Within r2SCAN on HSE06 geometries, a pair made of an O dopant on a N site and a N vacancy defect (ON–VN) in GaN (charge +1, spin 1/2, about Cs symmetry, nucleus: Ga with 3 N at 1.94 to 1.98 Å, 2.91 Å from the atom with the most spin) is found to have a ⁶⁹Ga quadrupolar coupling constant CQ of 32.1 MHz and a spin density integrated over the atom's Voronoi cell of 0.048 electrons.